When the (11-3) surface of Pb2PtHfSn2O12 (space group P2/c) is calculated with DFT-r2SCAN, the surface energy per unit area is 1.20 J m-2. We ran DFT-r2SCAN on the (111) surface of Ac (space group Fm-3m) and found that its surface energy per unit area is 0.63 J m-2. We ran DFT-r2SCAN on Se3Zr2(131) (space group #12) and found that its surface energy per unit area is 0.55 J m-2. When H-type lanthanum disilicate(001) is calculated with DFT-r2SCAN, the surface energy per unit area is 0.79 J m-2. We ran DFT-r2SCAN on C4Cd3V6(0001) (space group #162) and found that its surface energy per unit area is 0.54 J m-2. We ran r²SCAN+rVV10 on Ba4BiLiTe3(101) (space group #62) and found that its surface energy per unit area is 0.57 J m-2. When AsIn2Sb(102) (space group #19) is calculated with r²SCAN+rVV10, the surface energy per unit area is 0.49 J m-2. When silicon carbide(01-12) (space group #164) is calculated with DFT-r2SCAN, the surface energy per unit area is 3.36 J m-2. Experimentally, SiC (phase not stated) has a mean surface energy of 2.8 J/m² (ceramic). We ran DFT-r2SCAN on Ge2Sn(111) (space group #51) and found that its surface energy per unit area is 0.80 J m-2. When NiSi2Sr2(001) (space group #12) (non-spin-polarized) is calculated with DFT-r2SCAN, the surface energy per unit area is 0.63 J m-2. When I2NbTe2(11-1) (space group #12) is calculated with r²SCAN+rVV10, the surface energy per unit area is 0.20 J m-2. When AlOsRu6Ti6(07-72) (space group #148) is calculated with DFT-r2SCAN, the surface energy per unit area is 3.04 J m-2. We ran DFT-PBEsol on AlOSnTi5W(101) (space group #31) and found that its surface energy per unit area is 2.23 J m-2. We ran DFT-PBEsol on AlGa2Ni2(0001) (space group #164) (non-spin-polarized) and found that its surface energy per unit area is 1.64 J m-2. When the (12-32) surface of Ti6TaRu7 (space group R-3) is calculated with DFT-r2SCAN, the surface energy per unit area is 3.03 J m-2. We ran r²SCAN+rVV10 on CdCl4ITl3(110) (space group #12) and found that its surface energy per unit area is 0.28 J m-2.